DFT results

1. MnFe6Ga (space group P-6m2), (20-21) surface: DFT-r2SCAN specific surface energy 2.06 J m⁻²
2. Al₂InBeSiN₅ (010) (space group Cc, monoclinic): DFT-r2SCAN specific surface energy 1.95 J m⁻²
3. CsRbAg₂N₂O₆F₂ (112̄3) (space group P6̄m2, hexagonal): DFT-r2SCAN specific surface energy 0.25 J m⁻²
4. MgAs₂O₆ (112̄2) (space group P3̄1m, trigonal): r²SCAN+rVV10 specific surface energy 1.35 J m⁻²
5. Mn₆Cr₂Ti₃Zr (112̄0) (space group P3m1, trigonal): DFT-r2SCAN specific surface energy 1.93 J m⁻²
6. Mn₄MoC₂ (311) (space group C2/c, monoclinic): DFT-r2SCAN specific surface energy 2.14 J m⁻²
7. CsRb2As (space group Fm-3m), (331) surface: DFT-r2SCAN (remark: perhaps lowered by a distortion) specific surface energy 0.24 J m⁻²
8. Sn₄Ni₄Ta₃ (101) (space group I4̄2m, tetragonal), spin polarisation off: DFT-r2SCAN specific surface energy 1.75 J m⁻²
9. RhSr₂O₅ (101) (space group P2₁2₁2₁, orthorhombic): DFT-r2SCAN specific surface energy 0.69 J m⁻²
10. Sn₂CaO₄ (103) (space group Imma, orthorhombic): DFT-r2SCAN specific surface energy 0.70 J m⁻²
11. Mo₂Ta₂C₃ (101̄7) (space group R3̄m, rhombohedral): DFT-r2SCAN specific surface energy 1.85 J m⁻²
12. Sr₂AlGeRu₂O₁₀ (111̄) (space group P2/c, monoclinic): DFT-r2SCAN specific surface energy 1.20 J m⁻²
13. ZnNiP₂ (0001) (space group P3̄m1, trigonal), spin polarisation off: DFT-r2SCAN specific surface energy 0.58 J m⁻²
14. Rh₂Fe₂H (221) (space group Cmce, orthorhombic): DFT-r2SCAN specific surface energy 1.51 J m⁻²
15. Cu₂BaS₂ (103) (space group I4/mmm, tetragonal): DFT-r2SCAN specific surface energy 0.45 J m⁻²
16. In₂Tl₂Se₃ (112) (space group P2₁/c, monoclinic): r²SCAN+rVV10 specific surface energy 0.49 J m⁻²
17. Zn₃Tb₂Ge₅ (101) (space group Pm, monoclinic): DFT-r2SCAN specific surface energy 0.71 J m⁻²
18. CsCl-type caesium auride (221): DFT-r2SCAN specific surface energy 0.22 J m⁻²
19. Fe₂MnB (210) (space group Pnma, orthorhombic): DFT-PBEsol specific surface energy 3.45 J m⁻²
20. Ir₃Fe (0001) (space group P6₃/mmc, hexagonal): DFT-r2SCAN specific surface energy 2.33 J m⁻²
21. NbOBr₂F (110) (space group Imm2, orthorhombic): r²SCAN+rVV10 specific surface energy 0.22 J m⁻²
22. AlFe₃Mn (120) (space group P2₁/c, monoclinic): DFT-r2SCAN specific surface energy 2.15 J m⁻²
23. Co₂MoTiGe₂ (102) (space group P4̄2c, tetragonal), spin polarisation off: r²SCAN+rVV10 (remark: may be polar) specific surface energy 2.85 J m⁻²
24. La3Th9Sb13Te3 (space group R3), (10-10) surface: r²SCAN+rVV10 specific surface energy 1.05 J m⁻²